DFT results

According to LDA, PNO (P3_2) has a cell volume per atom of 10.9 A^3/atom.
At the HSE level, BaPtAs2O8 (C2/m) shows a computed band gap E_g of 3.34 eV.
At the GGA-PBEsol level, GeS2-II shows a computed lowest direct bandgap of 2.571 eV.
At the LDA level, Cu4ScMg (F-43m) (-1% uniaxial strain along [111]) shows a density of states within about 0.2 eV of the Fermi energy of 0.520 states/eV per atom, an energy relative to the unstrained structure of 0.874 meV per atom and a uniaxial normal stress (compression negative) of -1.917 GPa.
At the rVV10 level, MnGe2I6 (C2/m) (on the lattice of MgGe2I6) shows a highest spin magnetic moment among all atomic sites of 4.520 μB.
According to HISS, Bi2Sn3Cd3AsSb3 (Cm) has a computed band gap E_g of 0.00 eV.
According to r²SCAN, In2Ir3CoZr2 (C222) (+3% biaxial strain in the (010) plane, other dimensions held) (remark: without LO-TO splitting) has a highest optical phonon frequency at Γ of 226 cm-1.
At the r2SCAN+D3(BJ)-ATM level, TaScBa2O6 (P4/mmm) (remark: doubtful) shows a hole effective mass (harmonic mean over directions) of 0.838 m_e.
According to r²SCAN, Ca4RuN4 (P-1) (remark: without LO-TO splitting) has a highest optical phonon frequency at Γ of 750 cm-1.
According to PET-OMat-S (machine-learned potential), TaBaP2 (R-3m) has a G_VRH of 50.86 GPa, a Young's modulus (Voigt–Reuss–Hill average) of 126.9 GPa, an elastic modulus C11 of 140.9 GPa, an elastic modulus C12 of 35.99 GPa, an elastic modulus C13 of 63.28 GPa and an elastic modulus C33 of 153.6 GPa.
According to WC, Al4SbBi3 (P-43m) (remark: doubtful: the gap is so narrow that the bands may be crossed or inverted) has a computed band gap E_g of 0.04 eV.
At the GGA-PBEsol level, InNb4B2P (P-6m2) shows a formation energy of -0.68 eV atom⁻¹.
According to GGA-PBEsol, CdHgZn2Se4 (Cm) has a computed lowest direct bandgap of 0.306 eV.
At the LDA level, La4S2TeSeH4 (C2/m) shows a hole effective mass (harmonic mean over directions) of 0.547 m_e and a formation energy referenced to the P-3m1 phases of La2SSeH2 and La2STeH2 of 11.84 meV per atom.
According to HSE, Bi2O2S (Pnnm) (-0.5% uniaxial strain along [001]) has a cell volume per atom of 17.9 A^3/atom.
According to GGA-PBEsol, Cs2PbSe2O8 (R-3m) (on the lattice of Rb2PbSe2O8) has a frequency of the lowest Γ-point optical mode (negative values denote imaginary frequencies) of -33.66 cm-1, a mean electronic dielectric constant ε_∞ of 3.604, a mean long-wavelength refractive index of 1.899 and a refractive index difference n_e − n_o of -0.062.
According to MACE-MPA-0 (machine-learned potential), ZrWNb2 (Fm-3m) has an elastic modulus C11 of 221.2 GPa, an elastic modulus C12 of 113.7 GPa and an elastic modulus C44 of -4.57 GPa.
At the HSE level, wurtz-stannite Cu2MgSiS4 (+0.5% biaxial strain in the (001) plane) shows a computed band gap E_g of 3.08 eV. Measurements on unstrained Cu2MgSiS4 (orthorhombic, Pmn21) find a band gap of 3.2 eV.
At the HSE level, Zn3Mg2S3Te2 (R3m) (+1% uniaxial strain along [1-100]) shows an a of 4.154 angstrom, a lattice parameter c of 50.03 angstrom, a ρ of 4.001 g/cm^3, an average nearest-neighbour interatomic distance of 2.447 angstrom, a minimum first-shell distance around Mg of 2.470 angstrom and a maximum first-shell bond length around magnesium of 2.486 angstrom.
At the HSE level, Fe3Mn (Pm-3m) shows a cell volume per atom of 13.6 A^3/atom.
At the GGA-PBEsol level, Ga2AgLiSe3Te (P1) shows a frequency of the lowest Γ-point optical mode (negative values denote imaginary frequencies) of 39.25 cm-1.
At the GGA-PBEsol level, CaP2 (P2_1/m) (on the lattice of CaAs2) shows a computed band gap E_g of 0.00 eV.
According to r²SCAN, MgCaTe2 (Cmcm) has a formation energy of -1.39 eV atom⁻¹.
According to PET-OMAD-S (machine-learned potential), Zn4CuIrSi2 (P-6m2) has an elastic modulus C44 of 22.46 GPa, a Poisson's ratio (Hill) of 0.369, a longitudinal sound velocity v_l (polycrystalline) of 4.606 km s⁻¹, a transverse acoustic velocity v_T in polycrystalline form of 2.097 km s⁻¹ and a θ_D^el of 290.3 K.